1. Ir3Ni in Pmmm, (110) surface, 8.7 Å film: DFT-PBEsol surface energy per unit area 2.5 J/m2